With r2SCAN, we obtain for Cs₃AgTe₂ (space group Cmcm, no. 63) a magnetic moment of 0.00 μB per atom.
Calculations on ZrNbB₂ (space group Amm2, no. 38) with r2SCAN yield a magnetic moment of 0.00 μB per atom.
With r2SCAN+rVV10, we obtain for RbKPdTe₂ (space group Pmmn, no. 59) a magnetic moment of 0.00 μB per atom.
With r2SCAN+rVV10, we obtain for YBC (space group C2/m) a magnetic moment of 0.00 μB per atom.
Calculations on Sr₂CuO₂Cl₂ (space group I4/mmm, no. 139) with r2SCAN yield a magnetic moment of 0.00 μB per atom.
Calculations on Th₃Pd₅ (space group P6̄2m, no. 189) with r2SCAN yield a magnetic moment of 0.00 μB per atom.
With r2SCAN, we obtain for CaMg₂Pt₂ (space group I4/mmm, no. 139) a magnetic moment of 0.00 μB per atom.
With r2SCAN+rVV10, we obtain for Tl₂SnSb₂S₆ (space group P3̄, no. 147) a magnetic moment of 0.00 μB per atom.